Calculated properties

crystal, space group, system, method, remark, result
EtSH adsorbed on bare InP(110), -, "coverage 0.68 per nm², intact", r²SCAN+rVV10, this method missed its lab check, adsorbate binding energy E_b (more negative = stronger binding) -1.06 eV
BiPb3Pt, "P42/mnm, no. 136", geometry optimized at the r²SCAN level, PBEsol + Boltzmann transport with a constant mean free path, "the same calculation in r2SCAN missed its lab check; without dispersion, so weakly bound layers or chains may lie too far apart; the mean Hall coefficient's sign depends on the scattering that is assumed", low-field Hall coefficient R_0 for H ∥ a at T = 295 K 2.03 ×10⁻¹⁰ m³/C; ordinary weak-field Hall coefficient at 295 K with the field along the c axis (negative for electron-like carriers) -2.98 ×10⁻¹⁰ m³/C; direction-averaged ordinary low-field Hall coefficient R_H at 295 K (negative for electrons) 0.360 ×10⁻¹⁰ m³/C
bare RuAl(110), -, "Cl atom (bonded to Si; one of 2 alike) of intact adsorbed Si2Cl6, coverage 1.00 per nm²", r²SCAN on r²SCAN+rVV10 geometries, "at best metastable, as a reacted form is lower; a charge-transfer final state, so the main line may lie higher", "Bader atomic charge q(Cl) in the core-hole final state, hole charge counted -0.10 e; ΔN_Bader of the adsorbate (core-hole state minus ground state, overestimates charge transfer) 0.85"
a regular Si-O bond near the interface of SiO2 on the polar faces of GaN, -, "1.3 Å into the amorphous SiO2 from interface 1, the Ga face, (0001), of GaN against SiO2, total charge 0, reaction: among the atoms of Si-O + H2, a step that breaks Ga-O and H-H and forms Ga-H and O-H", hybrid DFT (HSE06), one path at one site in one model; not checked against measurements, ΔE = E_final − E_initial 0.12 eV
Ge-doped polar orthorhombic Hf0.5Zr0.5O2 (Pca2₁) with Ge on 6.25% of cation sites, -, "(111) film, -1% biaxial strain, one Hf15Zr15Ge2O64 SQS", r²SCAN+rVV10, not checked against measurements, "tr(ε^S)/3 (static, relative) 23.7; out-of-plane static relative permittivity of the film, strain-clamped 25.5; orientationally averaged ε_∞ 4.85; static dielectric constant along the long a axis at fixed strain 19.1; κ along b (static, fixed strain) 25.5; static k value along the polar c axis at fixed strain 26.4"
AlAs, "F-43m, no. 216", "intrinsic-type stacking fault on the (111) plane, using a short periodic cell", DFT (r2SCAN), this method missed its lab check on alloys, fault energy per unit area 26.0 mJ/m²
(0001)-oriented β-Si3N4 with 6.0 NH2 and 6.0 NH surface species per nm², -, "band of the Si-N stretch of NH2 bonded to Si (mixed with the motion of the slab's own bonds; one mode per cell) at the reacting site before the step N-H* + Si(nPr)Cl3 → N-Si(nPr)Cl2* + HCl, cell covering 1.5 square nanometres", DFT (PBEsol), such values missed their lab check in r2SCAN+rVV10, wave number (harmonic) 821 cm-1
gas-phase reaction InMe2(OMe) → InMe(OMe) + Me, -, -, a collision-limit estimate on CCSD(T)//PBE0-D3(BJ), not checked against measurements, upper limit of log10 k∞ (k∞ in s⁻¹) at 200 °C -10.2; upper limit of log10 k∞ (k∞ in s⁻¹) at 300 °C -5.2; upper limit of log10 k∞ (k∞ in s⁻¹) at 400 °C -1.7